HSE06 + one-dimensional multiphonon theory gives F on O's site next to a vacancy of O in monoclinic HfO2 in P21/c (on the O site with 4 Hf neighbours at a mean 2.20 Å and the O site with 3 Hf neighbours at a mean 2.08 Å, net spin 0 μB at charge -1 and 1 μB at charge -2) (remark: a lower electronic state was found; such values missed their lab check badly, and real capture can be far faster) a direct multiphonon electron capture cross-section at 300 K, charge state -1 of 7.4e-18 cm², a direct multiphonon electron capture cross-section at 150 K, charge state -1 of 2e-19 cm², a direct multiphonon electron capture cross-section at 450 K, charge state -1 of 4e-17 cm², a Cn (300 K, direct multiphonon capture, defect charge q = -1 before capture) of 7e-11 cm³/s and an apparent activation energy for thermally activated electron capture, from σn(T) near 300 K, capture at charge -1 of 0.12 eV.
HISS + one-dimensional multiphonon theory with HSE06 coupling predicts that interstitial Mo in wurtzite GaN in P63mc (net spin 0 μB at charge +4 and 1 μB at charge +3, in a metastable form at charge +3) (remark: a lower electronic state was found; an unsure charge correction; the repulsion is overstated; such values missed their lab check badly, and real capture can be far faster) has a direct MPE hole capture cross section at 300 K (initial charge +3) of 2.5e-21 cm².
DD-r²SCAN + one-dimensional multiphonon theory with HSE06 coupling gives a bismuth-on-silicon substitution (Bi_Si) in β-Si3N4 (spin state with total moment 0 μB for defect charge -1 and 1 μB for defect charge -2) (remark: it has rearranged away from the named sites; other routes probably dominate; such values missed their lab check badly, and real capture can be far faster) a direct multiphonon electron capture cross-section at 300 K, charge state -1 of 4.9e-21 cm².
HISS + one-dimensional multiphonon theory with HSE06 coupling gives a complex of the carbon vacancy and a chlorine-on-carbon substitution (V_C–Cl_C) in 4H-SiC in P6_3mc, #186 (h-site C next to h-site C, N↑ − N↓ equivalent to 1 μB with defect charge 0 and 0 μB with defect charge -1) (remark: such values missed their lab check badly, and real capture can be far faster) a direct multiphonon electron capture cross-section at 300 K, charge state 0 of 1.5e-14 cm².
HISS + one-dimensional multiphonon theory with HSE06 coupling predicts that a manganese substitutional (Mn_Si) in diamond cubic Si in Fd-3m, #227 (spin state with total moment 3 μB for defect charge 0 and 4 μB for defect charge -1) (remark: may be a broken-symmetry spin state; the carrier changes its orbital on the way; from an extrapolated curve; other routes probably dominate; such values missed their lab check badly, and real capture can be far faster) has a direct multiphonon electron capture cross-section at 300 K, charge state 0 of 2.1e-24 cm².